SiH* dissociation to H* and Si* on the W(110) surface | harmonic transition-state theory on RPBE//rev-vdW-DF2 (remark: the saddle is mainly another motion than the bond's breaking) | log10 k_f(200 °C) in s⁻¹ 9.4 | log10 k_f(300 °C) in s⁻¹ 10.1 | log10 k_f(400 °C) in s⁻¹ 10.5 | log10 k_b (s⁻¹ per site, unit coverages) at 300 °C 7.7